* Ca₃GaN₃ [P6₃/m, No. 176]: HSE06 cell volume per atom 16.0 Å^3/atom
* Cr₄GaSe₈ [F-43m, No. 216]: r²SCAN theoretical VBM–CBM gap 0.00 eV
* Al4CO4 [Cmc21]: G₀W₀@r2SCAN, before the exciton theoretical G0W0 band gap without excitonic effects 6.27 eV
* Ba3CdTa2O9 [P-3m1], (0001) surface: r²SCAN surface energy σ 1.17 J m-2